Simulation summary

Crystal & Symmetry & Case & Theory & Remark & Voltage on addition of one Zn atom [V] & ΔV on adding one Zn atom [Å3] \\
\hline
Ni3B (trinickel boride) & #62 & Zn interstitial & DFT-r2SCAN & with one B atom pushed out of its site & -1.15 & 16.5 \\
Mn4Ni15Ga & P4/mmm & interstitial Zn & DFT-r2SCAN & with one Ni atom pushed out of its site & -1.42 & 21.6 \\